Q: What does r2SCAN's bands with HSE06's correction to the gap (with spin-orbit coupling) give for RbZnAs [#194] (temperature: 300, doping: 20)?
A: The theoretical band gap with SOC (negative for band overlap) is 1.01 eV.

Task: estimate the r2SCAN result for Cs₄Sn₃Br₁₂ [#166] (temperature: 300, doping: 20).
Answer: theoretical band gap with SOC (negative for band overlap) 0.45 eV

Task: estimate the r2SCAN's bands with HSE06's correction to the gap (with spin-orbit coupling) result for dicalcium plumbide [#225] (temperature: 300, doping: 20).
Answer: theoretical band gap with SOC (negative for band overlap) 0.71 eV

Task: estimate the r2SCAN result for K2NaInAs2 [Ibam] (temperature: 300, doping: 20).
Answer: theoretical band gap with SOC (negative for band overlap) 1.21 eV

Task: estimate the r2SCAN's bands with HSE06's correction to the gap (with spin-orbit coupling) result for Tl₂CdSnSe₄ [#121] (temperature: 300, doping: 20).
Answer: theoretical band gap with SOC (negative for band overlap) 0.88 eV

Task: estimate the r2SCAN's bands with HSE06's correction to the gap (with spin-orbit coupling) result for half-Heusler TiPdSn (temperature: 300, doping: 20).
Answer: theoretical band gap with SOC (negative for band overlap) 0.71 eV

Q: What does r2SCAN's bands with HSE06's correction to the gap (with spin-orbit coupling) give for lead bismuth oxyiodide [#123] (temperature: 300, doping: 20)?
A: The theoretical band gap with SOC (negative for band overlap) is 1.43 eV.

Q: What does r2SCAN's bands with HSE06's correction to the gap (with spin-orbit coupling) give for cubic dicalcium germanide (temperature: 900, doping: 20)?
A: The theoretical band gap with SOC (negative for band overlap) is 1.01 eV.